Computed values

TiN (B1) at N richness 0.6 by PBE (five facets) -> share of {100} facets 100 %, mean work function 2.87 eV, spread of the work function 0 meV, mean surface stress 4.32 N/m